First-principles data

crystal; symmetry; functional; bulk modulus K [GPa]
Cr7Pt; No. 139; MACE-MPA-0 (machine-learned potential); 178